## ordered Li2BeSn0.75Ge0.25 [P-43m, No. 215]
DFT-HSE06 results
mixing energy relative to Li2BeSn and Li2BeGe in the F-43m structure: 8.986 meV/atom